Calculated properties

Within hybrid DFT (HSE06), arsenic incorporated on the selenium sublattice (As(Se)) in Cd2SeTe (Pmc21) (1 in 8) is found to have a calculated maximum gap around the Fermi energy of 1.014 eV, a cell spin magnetic moment of 1 μ_B and a maximum local spin moment of 0.172 μ_B.